Calculated properties

[r2SCAN] HfVMo (Imma), (1 0 1) face: specific surface energy = 2.70 J m-2